Relaxed structures from a DFT study of a regular As-As bond near the interface of Al2O3 on As-terminated In0.5Ga0.5As(001)

They can include metastable forms and reference structures, such as a clean host or a free molecule. Learned potentials proposed many of the starting structures, and made any amorphous part.

A reaction's end (Al58As56FGa24H5In24O81), relaxed in r2SCAN:
249
Lattice="11.849 0 0 0 11.7451 0 -0.5169 -0.4714 31.2563" pbc="T T T"
As 8.523 7.647 0.124
H 7.085 8.158 0.137
As 0.869 0.751 0.219
As 7.964 2.062 0.21
As 4.164 4.738 0.211
As 10.635 4.759 0.33
As 0.635 6.45 0.292
H 5.248 5.763 0.496
As 3.272 9.365 0.613
As 9.744 9.753 0.608
In 11.753 2.736 1.588
In 5.702 2.917 1.629
Ga 2.545 11.494 1.644
Ga 8.502 0.02 1.675
Ga 2.507 5.683 1.803
In 11.796 8.516 1.817
Ga 9.083 5.79 1.915
In 5.344 8.905 1.979
As 4.091 1.29 3.004
As 10.034 1.358 3.125
As 7.348 4.379 3.109
As 7.273 10.155 3.179
As 1.38 4.104 3.293
As 3.989 7.089 3.299
As 1.331 10.112 3.344
As 10.159 7.28 3.478
Ga 8.654 2.808 4.593
In 5.644 11.654 4.643
Ga 2.823 2.711 4.663
In 5.694 5.683 4.708
In 11.529 11.601 4.695
In 11.691 5.626 4.79
Ga 2.701 8.632 4.769
Ga 8.645 8.69 4.77
As 1.396 1.278 6.12
As 7.292 1.344 6.099
As 4.135 4.177 6.173
As 9.993 4.207 6.166
As 1.381 7.156 6.235
As 7.255 7.206 6.166
As 4.107 10.139 6.151
As 9.989 10.15 6.217
Ga 8.632 -0.113 7.623
In 11.654 2.756 7.605
Ga 2.768 5.676 7.627
Ga 8.643 5.724 7.613
Ga 2.735 11.577 7.63
In 5.727 2.749 7.668
In 11.607 8.644 7.667
In 5.692 8.688 7.662
As 4.111 1.28 9.117
As 10.037 1.309 9.071
As 1.381 4.243 9.084
As 7.298 4.271 9.107
As 4.109 7.155 9.079
As 9.992 7.175 9.111
As 1.384 10.116 9.107
As 7.301 10.164 9.108
Ga 2.752 2.784 10.548
Ga 8.7 2.8 10.526
Ga 2.742 8.601 10.55
In 5.724 -0.149 10.63
In 11.63 -0.148 10.565
In 5.678 5.72 10.597
In 11.598 5.684 10.56
Ga 8.655 8.689 10.582
As 1.361 1.365 12.006
As 7.347 1.393 12.026
As 1.341 7.152 12.008
As 7.275 7.209 12.03
As 4.151 10.027 12.003
As 10.052 10.146 12.05
As 4.102 4.219 12.067
As 10.051 4.185 12.056
Ga 2.77 -0.174 13.316
Ga 8.639 5.692 13.416
Ga 8.741 -0.032 13.489
Ga 2.652 5.654 13.489
In -0.209 8.64 13.515
In -0.187 2.776 13.618
In 5.78 2.829 13.572
In 5.724 8.629 13.62
As 4.125 1.23 14.793
As 1.401 10.237 14.823
As 3.981 7.096 14.94
As 9.951 7.125 14.875
As 7.393 10.267 14.897
As 1.371 4.237 15.146
As 7.307 4.405 15.069
As 10.107 1.324 15.153
Ga 8.761 8.767 16.315
Ga 2.833 8.852 16.274
In 5.612 -0.205 16.39
Ga 2.77 2.508 16.415
Ga 8.689 2.915 16.484
In 11.513 5.778 16.49
In -0.108 -0.244 16.631
In 5.504 5.712 16.586
As 0.737 7.968 17.508
As 6.565 7.97 17.509
H 8.419 0.31 17.745
As 4.551 3.507 17.75
As 2.111 0.565 17.782
As 7.316 1.352 17.791
As 10.617 9.452 17.928
As 4.643 9.589 17.861
As 9.992 4.502 18.25
H 1.057 7.675 18.96
Al 3.016 3.981 19.44
O 9.642 -0.21 19.75
O 1.418 4.7 19.757
O 6.887 5.921 19.814
Al -0.149 3.778 19.881
Al 6.935 7.871 19.903
O 0.024 1.993 19.972
Al 8.641 5.725 19.962
Al 1.59 1.077 20.077
Al 7.499 1.767 20.223
O 6.965 9.648 20.172
O 4.568 0.375 20.298
O 8.794 7.504 20.373
Al 10.433 1.083 20.518
O 9.167 2.368 20.524
O 3.838 5.196 20.543
Al 8.369 10.691 20.515
O 2.765 2.51 20.613
Al 4.519 1.989 20.742
O 6.121 2.82 20.697
Al 5.669 10.854 20.654
Al 5.489 5.778 20.873
O 7.171 0.186 20.98
Al 2.151 5.871 21.053
O 5.48 7.545 21.095
O 1.167 -0.105 21.276
O 2.663 7.536 21.452
O 11.174 3.902 21.607
O 8.746 4.974 21.586
O 0.415 6.41 21.637
Al 9.881 8.254 21.634
O -0.272 8.905 21.856
O 9.167 9.88 21.869
Al 9.362 3.356 22.029
Al 4.176 8.338 22.043
O 4.761 10.061 22.022
O 10.524 0.786 22.296
O 6.255 5.155 22.395
Al 1.102 7.863 22.446
Al 0.691 10.417 22.37
O 4.428 2.677 22.475
Al 6.199 3.351 22.45
O 2.029 4.784 22.5
O 7.817 2.559 22.629
Al 0.231 5.003 22.667
Al 2.744 3.225 22.77
Al 7.933 5.922 22.904
O 9.306 7.169 22.946
O 1.96 9.411 23.057
Al 9.771 10.843 23.223
O 1.26 2.453 23.321
Al 11.421 1.893 23.363
Al 4.819 10.999 23.586
O 5.915 0.765 23.725
O 10.119 3.06 23.692
O 4.149 7.749 23.754
O 11.45 10.759 23.812
O 8.49 0 23.995
Al 7.509 1.467 23.987
O 3.557 0.548 24.103
O 7.135 7.09 24.247
O 1.246 7.323 24.163
O 6.124 3.18 24.285
Al 4.671 1.965 24.422
O 8.323 4.877 24.36
O -0.329 5.174 24.355
O 6.156 10.024 24.369
O 9.107 9.422 24.529
O 3.263 3.334 24.61
Al 8.884 7.693 24.601
Al 2.621 8.589 24.585
Al 5.446 7.237 24.845
Al 9.98 4.386 24.924
O 3.793 10 24.855
O -0.019 1.44 25.045
Al 7.75 10.419 24.958
Al 6.691 4.65 25.081
Al 1.552 2.429 25.215
O 5.145 5.518 25.261
Al -0.102 -0.268 25.396
Al 0.835 6.103 25.434
Al 3.05 -0.255 25.663
O 7.939 1.672 25.771
Al 3.638 4.655 25.805
O 9.782 6.861 25.816
O 1.396 10.781 25.929
O 2.539 5.964 25.991
Al 5.346 9.886 26.006
O 4.988 1.975 26.238
O 1.073 3.755 26.239
O 2.49 1.348 26.278
O 2.276 8.473 26.342
O 10.314 0.028 26.436
O 9.909 3.467 26.433
O 5.383 8.139 26.38
Al 9.578 1.68 26.547
O 7.143 10.231 26.586
Al 6.604 2.329 26.734
O 6.849 4.085 26.708
O 4.435 11.181 26.855
O 0.341 6.678 27.103
Al 10.427 7.692 27.249
O 11.219 9.297 27.162
Al 1.163 9.58 27.317
O 3.612 3.88 27.442
Al 3.567 2.055 27.518
Al 2.307 7.058 27.515
O 8.792 8.376 27.926
Al 10.632 10.827 27.944
Al 1.211 3.677 27.981
Al 5.386 7.772 28.188
Al 7.733 9.873 28.235
O 9.454 1.881 28.331
Al 9.791 3.669 28.291
Al 6.841 4.794 28.313
O 6.723 6.526 28.319
O 3.979 6.622 28.334
O 6.98 2.103 28.412
O 0.456 11.174 28.365
O 1.906 2.159 28.622
O -0.4 4.146 28.619
Al 4.764 11.236 28.625
O 8.55 4.858 28.703
O 1.843 5.297 28.681
O 1.752 8.489 28.677
O 4.51 9.294 28.711
O 9.066 11.021 28.722
O 10.359 6.744 28.795
O 4.51 1.376 28.884
Al 0.049 5.877 28.942
Al 8.522 6.823 28.895
O 6.587 11.265 28.888
Al 3.732 4.944 28.96
Al 7.992 0.744 29.118
F 6.725 8.75 29.141
O 5.496 4.129 29.241
O 2.951 11.157 29.227
Al 1.526 0.517 29.34
Al 2.985 9.393 29.584
Al 5.731 2.372 29.668
H 9.665 9.52 30.445

A reaction's end (Al58As56FGa24H5In24O81), relaxed in r2SCAN:
249
Lattice="11.849 0 0 0 11.7451 0 -0.5169 -0.4714 31.2563" pbc="T T T"
As 8.031 2.155 0.148
As 4.136 4.656 0.184
As 7.872 7.221 0.168
As 10.714 4.833 0.333
As 0.719 6.511 0.281
As 1.012 0.858 0.411
H 5.222 5.697 0.374
As 3.531 9.386 0.638
As 10.995 10.962 0.599
In 5.901 8.662 1.468
In 5.818 2.948 1.621
Ga 8.822 0.247 1.681
In 0.055 8.641 1.721
In 11.735 2.921 1.77
Ga 2.635 5.781 1.801
Ga 9.044 5.826 1.842
Ga 2.775 11.401 1.78
As 7.49 10.232 2.949
As 4.195 1.351 3.005
As 4.25 7.214 3.132
As 7.446 4.379 3.151
As 10.156 1.5 3.307
As 1.525 4.224 3.317
As 10.197 7.395 3.306
As 1.468 10.089 3.395
In 5.85 11.649 4.495
Ga 2.934 2.776 4.678
Ga 8.722 2.914 4.709
In 5.782 5.761 4.663
In 11.756 5.794 4.695
Ga 2.953 8.65 4.706
Ga 8.752 8.818 4.651
In 11.698 11.638 4.737
As 1.519 1.353 6.135
As 7.371 1.361 6.092
As 7.381 7.296 6.087
As 4.289 10.209 6.09
As 4.251 4.249 6.16
As 10.118 4.356 6.156
As 1.528 7.227 6.159
As 10.093 10.194 6.19
Ga 8.732 -0.073 7.606
In -0.108 2.844 7.582
In 5.821 2.794 7.649
Ga 2.85 5.728 7.595
Ga 8.739 5.835 7.59
In -0.112 8.691 7.615
In 5.819 8.732 7.622
Ga 2.882 11.623 7.591
As 10.124 1.376 9.039
As 4.202 7.214 9.037
As 4.209 1.334 9.108
As 1.472 4.304 9.073
As 7.394 4.338 9.066
As 10.103 7.254 9.092
As 1.495 10.174 9.064
As 7.4 10.209 9.096
In -0.131 -0.099 10.521
Ga 2.828 2.828 10.533
Ga 8.774 2.856 10.5
In 11.671 5.731 10.545
Ga 2.83 8.649 10.517
In 5.812 -0.11 10.613
In 5.753 5.763 10.561
Ga 8.751 8.743 10.57
As 1.428 1.41 11.987
As 7.419 1.443 12.009
As 10.115 4.234 12.041
As 4.172 4.269 12.046
As 1.416 7.203 11.983
As 7.351 7.251 12.001
As 4.224 10.073 11.985
As 10.137 10.204 12.033
Ga 2.828 -0.138 13.296
Ga 8.69 5.731 13.406
Ga 8.804 0.009 13.474
Ga 2.708 5.694 13.469
In -0.146 8.673 13.499
In -0.139 2.808 13.6
In 5.83 2.862 13.555
In 5.789 8.657 13.594
As 4.167 1.266 14.783
As 1.458 10.272 14.808
As 4.037 7.131 14.921
As 10.005 7.161 14.867
As 7.449 10.295 14.879
As 10.149 1.363 15.146
As 1.413 4.273 15.129
As 7.345 4.439 15.058
Ga 8.811 8.8 16.312
Ga 2.875 8.874 16.258
In 5.654 -0.186 16.363
Ga 2.797 2.539 16.402
Ga 8.714 2.945 16.479
In 11.542 5.795 16.492
In -0.071 -0.221 16.607
In 5.532 5.734 16.579
As 0.782 7.988 17.495
As 6.603 7.988 17.505
H 8.435 0.342 17.748
As 2.126 0.602 17.783
As 7.327 1.379 17.774
As 4.547 3.539 17.764
As 4.684 9.616 17.847
As 10.667 9.478 17.927
As 9.982 4.515 18.241
H 1.117 7.71 18.947
Al 2.971 3.958 19.44
O 9.581 -0.261 19.762
O 1.368 4.667 19.762
O 6.837 5.898 19.817
Al -0.198 3.742 19.885
Al 6.887 7.841 19.909
O -0.033 1.952 19.976
Al 8.595 5.7 19.959
Al 1.541 1.047 20.08
Al 7.443 1.743 20.214
O 6.906 9.608 20.209
O 4.486 0.34 20.321
O 8.747 7.474 20.379
Al 10.377 1.035 20.521
O 9.117 2.328 20.525
Al 8.302 10.66 20.536
O 2.708 2.492 20.638
O 3.78 5.166 20.561
Al 5.595 10.815 20.649
O 6.059 2.786 20.701
Al 4.46 1.955 20.759
Al 5.434 5.745 20.873
O 7.098 0.162 20.96
Al 2.088 5.838 21.061
O 5.418 7.51 21.095
O 1.109 -0.144 21.271
O 2.595 7.506 21.458
O 11.115 3.868 21.608
O 8.693 4.94 21.581
O 0.346 6.378 21.64
Al 9.816 8.22 21.649
O -0.341 8.873 21.86
O 9.097 9.841 21.888
Al 9.306 3.319 22.025
Al 4.113 8.3 22.046
O 4.691 10.023 22.031
O 10.466 0.731 22.3
O 6.2 5.118 22.395
Al 0.618 10.385 22.372
O 4.368 2.643 22.488
Al 6.141 3.315 22.454
O 1.959 4.752 22.509
Al 1.032 7.83 22.45
O 7.758 2.521 22.627
Al 2.671 3.185 22.745
Al 0.162 4.974 22.673
Al 7.876 5.88 22.902
O 9.23 7.14 22.963
O 1.881 9.378 23.071
O 1.193 2.41 23.311
Al 9.695 10.788 23.251
Al 11.361 1.842 23.359
Al 4.74 10.962 23.596
O 5.838 0.732 23.719
O 10.06 3.008 23.687
O 4.072 7.712 23.757
O 11.379 10.708 23.829
O 8.408 -0.047 24.003
Al 7.437 1.426 23.981
O 3.48 0.509 24.118
O 1.167 7.282 24.166
O 6.064 3.145 24.287
O 8.267 4.833 24.35
O 7.053 7.027 24.264
Al 4.596 1.935 24.413
O 11.432 5.148 24.36
O 6.07 10 24.396
O 3.182 3.29 24.606
Al 8.795 7.654 24.621
Al 2.542 8.543 24.593
O 9.018 9.384 24.55
Al 9.911 4.323 24.917
Al 5.36 7.187 24.851
O 3.701 9.959 24.876
O -0.075 1.391 25.04
Al 7.665 10.385 24.99
Al 6.624 4.631 25.068
Al 1.488 2.391 25.207
O 5.058 5.468 25.264
Al -0.174 -0.308 25.406
Al 0.745 6.074 25.447
Al 2.969 -0.291 25.679
O 7.866 1.626 25.765
Al 3.548 4.608 25.802
O 9.669 6.848 25.864
O 2.451 5.92 25.998
Al 5.253 9.844 26.028
O 1.31 10.752 25.994
O 4.909 1.958 26.234
O 0.99 3.71 26.231
O 2.41 1.312 26.294
O 2.177 8.418 26.35
O 10.233 -0.012 26.432
O 9.835 3.422 26.432
O 5.29 8.094 26.374
Al 9.496 1.64 26.553
O 7.056 10.166 26.619
Al 6.532 2.307 26.708
O 6.806 4.054 26.689
O 4.367 11.174 26.854
O 0.246 6.636 27.124
O 11.122 9.246 27.174
Al 10.315 7.648 27.304
Al 1.067 9.506 27.329
O 3.499 3.827 27.443
Al 3.506 2.009 27.516
Al 2.226 7.001 27.531
Al 10.506 10.768 27.934
Al 1.139 3.639 27.973
O 8.715 8.352 28.044
Al 5.308 7.729 28.181
O 9.376 1.846 28.331
Al 9.718 3.634 28.291
Al 6.778 4.774 28.285
O 6.666 6.502 28.253
O 3.905 6.58 28.339
Al 7.618 9.826 28.287
O 6.884 2.041 28.381
O 0.298 11.126 28.438
O 1.787 2.103 28.646
O -0.471 4.11 28.611
Al 4.676 11.202 28.629
O 8.471 4.804 28.734
O 1.773 5.26 28.673
O 1.669 8.444 28.697
O 4.413 9.268 28.651
O 8.949 10.993 28.709
O 10.267 6.692 28.848
O 4.423 1.342 28.906
O 6.485 11.219 28.931
Al 3.66 4.898 28.955
Al -0.026 5.838 28.959
Al 8.422 6.779 28.983
Al 7.899 0.714 29.114
O 5.422 4.091 29.18
F 6.604 8.694 29.19
O 2.839 11.117 29.204
Al 1.419 0.455 29.291
Al 2.917 9.349 29.585
Al 5.663 2.354 29.654
H 10.258 10.132 30.409
H 6.482 5.605 30.958

A reaction's end (Al58As56FGa24H5In24O81), relaxed in r2SCAN:
249
Lattice="11.849 0 0 0 11.7451 0 -0.5169 -0.4714 31.2563" pbc="T T T"
As 7.791 1.904 0.163
As 4.181 4.735 0.218
As 8.238 7.8 0.244
H 5.314 5.742 0.339
As 0.998 0.821 0.392
As 10.714 4.909 0.408
As 0.749 6.551 0.506
As 3.437 9.247 0.647
As 10.944 10.941 0.608
In 5.916 8.623 1.308
In 11.742 2.915 1.748
In 5.779 3.01 1.738
Ga 8.953 6.022 1.747
Ga 8.822 0.13 1.811
In 11.752 8.678 1.842
Ga 2.751 11.325 1.757
Ga 2.716 5.794 1.928
As 4.163 1.316 3.008
As 7.4 10.184 2.998
As 7.471 4.46 3.139
As 4.3 7.267 3.177
As 10.152 1.523 3.312
As 1.526 4.194 3.34
As 10.158 7.343 3.418
As 1.449 10.09 3.428
In 5.832 11.657 4.532
Ga 2.925 2.743 4.698
Ga 8.717 2.953 4.707
In 5.786 5.772 4.699
In 11.769 5.764 4.745
Ga 2.948 8.658 4.736
Ga 8.718 8.823 4.692
In 11.692 11.661 4.76
As 7.367 1.391 6.096
As 7.371 7.298 6.141
As 4.272 10.22 6.127
As 1.509 1.354 6.176
As 4.243 4.242 6.167
As 10.113 4.348 6.197
As 1.532 7.227 6.186
As 10.082 10.21 6.204
Ga 8.725 -0.052 7.612
In -0.115 2.841 7.62
Ga 2.854 5.725 7.612
Ga 8.737 5.84 7.621
In -0.122 8.698 7.622
Ga 2.87 11.622 7.627
In 5.817 2.804 7.665
In 5.803 8.741 7.653
As 4.207 1.342 9.127
As 10.115 1.375 9.067
As 1.472 4.309 9.093
As 7.389 4.342 9.09
As 4.196 7.213 9.061
As 10.104 7.264 9.112
As 1.483 10.17 9.087
As 7.397 10.224 9.108
In -0.138 -0.1 10.54
Ga 2.828 2.835 10.549
Ga 8.769 2.862 10.518
Ga 2.823 8.648 10.534
In 5.81 -0.103 10.627
In 11.672 5.74 10.559
In 5.752 5.769 10.58
Ga 8.748 8.755 10.58
As 1.425 1.413 11.997
As 7.417 1.448 12.024
As 1.413 7.207 12.003
As 7.351 7.262 12.011
As 4.222 10.076 11.994
As 10.116 4.242 12.052
As 4.17 4.276 12.063
As 10.133 10.208 12.052
Ga 2.826 -0.136 13.301
Ga 8.693 5.741 13.41
Ga 8.802 0.016 13.487
Ga 2.707 5.702 13.481
In -0.148 8.679 13.513
In -0.137 2.815 13.607
In 5.832 2.869 13.563
In 5.788 8.664 13.602
As 4.167 1.271 14.782
As 1.461 10.276 14.819
As 4.037 7.142 14.932
As 10.004 7.168 14.877
As 7.449 10.301 14.889
As 1.415 4.279 15.136
As 7.348 4.45 15.059
As 10.152 1.37 15.153
Ga 8.814 8.809 16.319
Ga 2.875 8.88 16.274
In 5.649 -0.181 16.362
Ga 2.805 2.549 16.397
Ga 8.716 2.956 16.472
In 11.547 5.803 16.492
In -0.068 -0.213 16.611
In 5.535 5.741 16.577
As 0.783 7.992 17.503
As 6.607 7.991 17.505
H 8.43 0.354 17.736
As 2.136 0.612 17.774
As 7.322 1.392 17.759
As 4.567 3.54 17.752
As 10.672 9.485 17.934
As 4.694 9.622 17.86
As 9.983 4.522 18.235
H 1.114 7.711 18.955
Al 2.988 3.948 19.424
O 9.579 -0.251 19.732
O 1.383 4.657 19.739
O 6.851 5.892 19.814
Al -0.19 3.742 19.856
Al 6.896 7.838 19.904
O -0.03 1.954 19.951
Al 8.608 5.701 19.96
Al 1.553 1.06 20.065
Al 7.435 1.746 20.191
O 6.913 9.606 20.198
O 4.486 0.348 20.317
O 8.753 7.475 20.384
Al 10.377 1.042 20.49
O 9.109 2.327 20.518
Al 8.304 10.664 20.509
O 2.72 2.498 20.633
O 3.794 5.157 20.552
Al 5.594 10.814 20.617
O 6.061 2.789 20.709
Al 4.464 1.957 20.769
O 7.098 0.164 20.936
Al 5.446 5.74 20.865
Al 2.104 5.832 21.03
O 5.426 7.508 21.079
O 1.119 -0.125 21.257
O 2.607 7.511 21.393
O 11.12 3.858 21.582
O 8.706 4.944 21.587
O 0.358 6.381 21.587
Al 9.821 8.23 21.647
O -0.328 8.884 21.819
O 9.109 9.858 21.862
Al 9.307 3.315 22.013
Al 4.113 8.311 22.004
O 4.696 10.03 22.008
O 10.477 0.725 22.271
Al 0.635 10.394 22.343
O 6.205 5.12 22.396
Al 1.056 7.848 22.369
O 4.374 2.647 22.501
Al 6.144 3.319 22.462
O 1.962 4.762 22.495
O 7.762 2.537 22.638
Al 0.161 4.982 22.622
Al 2.68 3.199 22.752
Al 7.887 5.882 22.905
O 9.244 7.145 22.97
O 1.918 9.394 23.014
Al 9.719 10.832 23.201
Al 11.385 1.837 23.326
O 1.21 2.412 23.296
Al 4.744 10.963 23.579
O 5.849 0.734 23.726
O 10.075 2.992 23.669
O 4.068 7.71 23.71
O 11.395 10.697 23.796
O 8.434 -0.014 23.982
Al 7.439 1.447 23.994
O 3.495 0.498 24.144
O 1.194 7.305 24.072
O 7.05 7.032 24.238
O 6.073 3.145 24.308
O 11.416 5.162 24.305
Al 4.601 1.925 24.432
O 8.274 4.833 24.359
O 6.082 9.993 24.357
O 9.039 9.4 24.499
O 3.18 3.271 24.621
Al 8.785 7.678 24.619
Al 2.552 8.558 24.554
Al 5.349 7.173 24.791
Al 9.922 4.299 24.891
O 3.729 9.954 24.868
Al 7.683 10.394 24.912
O -0.054 1.359 24.992
Al 6.635 4.631 25.091
Al 1.497 2.348 25.211
O 5.056 5.464 25.265
Al 0.753 6.112 25.308
Al -0.15 -0.328 25.372
Al 3.005 -0.328 25.717
O 7.859 1.633 25.783
Al 3.547 4.588 25.812
O 2.4 5.852 25.932
O 9.558 6.892 25.929
Al 5.294 9.837 26.008
O 1.322 10.714 25.967
O 2.42 1.267 26.31
O 4.908 1.947 26.256
O 0.923 3.606 26.256
O 5.262 8.076 26.32
O 2.197 8.39 26.309
O 10.28 -0.007 26.428
O 9.819 3.425 26.42
O 7.114 10.147 26.546
Al 9.501 1.63 26.551
Al 6.527 2.323 26.739
O 6.789 4.085 26.734
O 0.24 6.69 26.903
O 4.39 11.071 26.939
O 11.11 9.198 27.211
Al 10.494 7.508 27.276
Al 1.092 9.483 27.321
Al 3.483 1.99 27.537
O 3.448 3.807 27.454
Al 2.077 6.93 27.471
Al 10.568 10.756 27.919
Al 1.052 3.592 27.985
Al 5.141 7.591 28.052
O 3.772 6.488 28.233
Al 7.718 9.926 28.195
O 9.334 1.875 28.321
Al 9.643 3.662 28.261
Al 6.726 4.856 28.328
O 8.508 8.387 28.291
O 6.859 2.015 28.408
O 6.556 6.588 28.38
O 0.358 11.075 28.413
O 1.779 2.063 28.662
O 11.301 4.027 28.686
O 8.429 4.86 28.75
O 1.632 5.223 28.714
O 1.709 8.393 28.654
O 9.032 11.057 28.674
O 4.641 9.114 28.825
Al 4.729 11.168 28.773
O 4.412 1.325 28.915
O 10.328 6.681 28.863
O 6.585 11.132 28.866
Al 3.569 4.859 28.969
Al 7.946 0.739 29.107
O 5.381 4.095 29.174
Al 8.42 6.822 29.156
O 2.865 10.988 29.156
Al 1.473 0.383 29.293
Al -0.136 5.645 29.388
Al 2.978 9.231 29.589
Al 5.63 2.37 29.66
H 10.16 10.051 30.445
F 4.941 11.208 30.784
H 5.769 0.01 31.032

A reaction's end (Al58As56FGa24H5In24O81), relaxed in r2SCAN:
249
Lattice="11.849 0 0 0 11.7451 0 -0.5169 -0.4714 31.2563" pbc="T T T"
H 0.201 0.007 0.07
As 4.099 4.714 0.193
As 1.25 1.075 0.276
As 7.892 2.063 0.269
As 8.008 7.695 0.258
As 10.555 4.833 0.367
H 5.201 5.734 0.432
As 0.59 6.489 0.42
As 3.419 9.332 0.62
As 9.421 9.671 0.664
In 5.724 8.666 1.577
In 11.603 2.839 1.698
In 5.688 2.957 1.676
Ga 2.727 11.411 1.704
In 11.59 8.599 1.794
Ga 8.381 11.7 1.755
Ga 2.54 5.717 1.854
Ga 8.93 5.937 1.862
As 4.095 1.32 3.047
As 9.981 1.312 3.128
As 7.332 4.417 3.134
As 4.101 7.162 3.186
As 1.37 4.134 3.31
As 1.295 10.114 3.264
As 7.142 10.147 3.255
As 10.089 7.289 3.498
Ga 8.628 2.827 4.59
Ga 2.787 2.719 4.691
In 5.654 5.715 4.708
Ga 2.733 8.631 4.658
In 11.539 11.599 4.692
In 5.596 11.657 4.699
In 11.66 5.66 4.789
Ga 8.596 8.738 4.767
As 1.367 1.286 6.136
As 7.28 1.357 6.104
As 4.116 4.191 6.175
As 9.974 4.222 6.162
As 1.401 7.188 6.178
As 7.233 7.222 6.171
As 4.044 10.135 6.152
As 9.983 10.162 6.214
Ga 8.627 -0.098 7.62
In 11.625 2.774 7.61
Ga 2.745 5.697 7.61
Ga 8.62 5.741 7.61
In 11.615 8.651 7.638
Ga 2.702 11.574 7.644
In 5.716 2.766 7.668
In 5.661 8.698 7.653
As 4.097 1.287 9.109
As 10.019 1.321 9.08
As 1.364 4.261 9.075
As 7.284 4.285 9.111
As 4.085 7.165 9.078
As 9.993 7.187 9.094
As 1.357 10.117 9.12
As 7.283 10.174 9.094
Ga 2.738 2.794 10.538
Ga 8.682 2.811 10.53
In 5.712 -0.141 10.623
In 11.61 -0.14 10.57
In 5.659 5.731 10.594
In 11.582 5.695 10.558
Ga 2.725 8.606 10.555
Ga 8.645 8.697 10.564
As 1.351 1.373 12
As 7.331 1.398 12.027
As 1.326 7.156 12.014
As 7.267 7.218 12.019
As 4.14 10.034 12.001
As 10.034 10.149 12.05
As 4.087 4.225 12.064
As 10.039 4.193 12.056
Ga 2.759 -0.168 13.312
Ga 8.626 5.7 13.411
Ga 8.727 -0.029 13.489
Ga 2.64 5.657 13.491
In -0.223 8.647 13.518
In -0.196 2.781 13.615
In 5.764 2.834 13.57
In 5.717 8.633 13.613
As 4.112 1.232 14.795
As 1.396 10.242 14.825
As 3.976 7.098 14.941
As 9.94 7.127 14.876
As 7.383 10.265 14.897
As 1.364 4.235 15.149
As 7.295 4.409 15.063
As 10.102 1.325 15.15
Ga 2.825 8.85 16.278
Ga 8.754 8.768 16.316
In 5.603 -0.207 16.386
Ga 2.763 2.507 16.423
Ga 8.682 2.918 16.474
In 11.503 5.776 16.486
In -0.112 -0.241 16.634
In 5.496 5.71 16.586
As 0.73 7.965 17.503
As 6.563 7.962 17.511
H 8.414 0.31 17.732
As 2.108 0.564 17.796
As 7.31 1.352 17.777
As 4.553 3.498 17.753
As 10.613 9.451 17.928
As 4.645 9.587 17.866
As 9.986 4.493 18.244
H 1.051 7.671 18.955
Al 3.021 3.957 19.449
O 9.628 -0.234 19.734
O 1.421 4.673 19.75
O 6.891 5.901 19.818
Al -0.151 3.755 19.861
Al 6.934 7.852 19.903
O 0.019 1.969 19.972
Al 8.645 5.711 19.971
Al 1.59 1.062 20.099
Al 7.492 1.75 20.205
O 6.963 9.63 20.163
O 4.556 0.372 20.298
O 8.789 7.489 20.392
Al 10.429 1.05 20.507
O 9.162 2.336 20.522
Al 8.36 10.675 20.515
O 3.84 5.169 20.56
Al 5.658 10.839 20.619
O 2.764 2.499 20.651
O 6.126 2.807 20.708
Al 4.524 1.98 20.763
Al 5.494 5.758 20.88
O 7.157 0.172 20.961
Al 2.147 5.848 21.047
O 5.473 7.528 21.079
O 1.165 -0.108 21.305
O 2.654 7.526 21.403
O 11.157 3.897 21.576
O 8.76 4.961 21.597
O 0.408 6.4 21.605
Al 9.869 8.251 21.651
O -0.286 8.908 21.852
O 9.148 9.872 21.877
Al 9.373 3.329 22.015
Al 4.161 8.336 22
O 4.764 10.052 22
O 10.526 0.722 22.278
O 6.267 5.142 22.404
Al 1.1 7.864 22.392
Al 0.667 10.42 22.403
O 4.439 2.673 22.495
Al 6.212 3.341 22.461
O 2.002 4.758 22.5
O 7.829 2.564 22.645
Al 0.201 4.995 22.632
Al 2.727 3.194 22.762
Al 7.96 5.902 22.918
O 9.316 7.169 22.979
O 1.964 9.404 23.021
Al 9.759 10.835 23.234
O 1.251 2.411 23.326
Al 11.432 1.789 23.378
Al 4.841 10.993 23.563
O 5.937 0.764 23.742
O 10.143 2.985 23.667
O 4.131 7.73 23.702
O 11.425 10.736 23.851
O 8.511 0.037 24.016
Al 7.522 1.496 24.026
O 3.576 0.536 24.093
O 1.25 7.308 24.096
O 7.125 7.056 24.226
O 6.151 3.17 24.311
O -0.382 5.17 24.323
O 6.178 10.016 24.35
Al 4.677 1.955 24.42
O 8.357 4.854 24.381
Al 2.615 8.59 24.546
O 9.071 9.448 24.52
O 3.255 3.302 24.61
Al 8.839 7.728 24.613
Al 5.426 7.205 24.769
O 3.817 9.986 24.82
Al 9.993 4.263 24.903
Al 7.745 10.472 24.969
O -0.012 1.362 25.055
Al 6.716 4.651 25.1
Al 1.528 2.373 25.222
O 5.149 5.499 25.246
Al 0.851 6.074 25.325
Al -0.143 -0.338 25.493
Al 3.053 -0.283 25.635
O 7.942 1.667 25.826
Al 3.644 4.63 25.778
O 1.427 10.718 25.841
O 2.515 5.906 25.926
O 9.613 6.994 25.949
Al 5.346 9.869 25.972
O 4.987 1.969 26.245
O 1.012 3.7 26.229
O 2.495 1.307 26.282
O 5.364 8.111 26.3
O 2.308 8.432 26.299
O 9.898 3.432 26.453
O 10.342 0.007 26.582
O 7.101 10.304 26.591
Al 9.571 1.617 26.669
O 6.843 4.109 26.747
Al 6.598 2.343 26.756
O 0.347 6.68 26.942
O 4.416 11.112 26.873
O 11.248 9.277 27.095
Al 10.657 7.603 27.191
Al 1.206 9.577 27.28
O 3.582 3.88 27.421
Al 3.557 2.07 27.492
Al 2.222 7.001 27.453
Al 1.129 3.688 27.966
Al 5.258 7.643 28.033
O 3.89 6.543 28.237
Al 10.7 10.679 28.215
O 0.601 11.209 28.224
Al 9.724 3.743 28.288
Al 6.789 4.852 28.345
Al 7.689 10.093 28.256
O 9.396 1.99 28.427
O 6.914 2.069 28.435
O 6.629 6.588 28.389
O 8.358 8.524 28.383
O 1.9 2.182 28.601
O 1.828 8.463 28.625
Al 4.773 11.243 28.633
O -0.465 4.165 28.661
O 8.498 4.946 28.745
O 1.747 5.306 28.682
O 9.009 11.206 28.678
O 10.343 6.816 28.776
O 4.735 9.164 28.786
O 4.463 1.372 28.878
Al 3.661 4.907 28.95
Al 8.455 6.9 29.032
O 6.529 11.22 29.026
Al 1.639 0.484 29.214
Al 8.016 0.855 29.208
O 5.448 4.13 29.236
Al -0.038 5.828 29.214
O 3.04 11.061 29.233
Al 3.093 9.285 29.572
Al 5.673 2.376 29.694
F 10.926 9.781 29.66
H 9.243 9.446 30.487
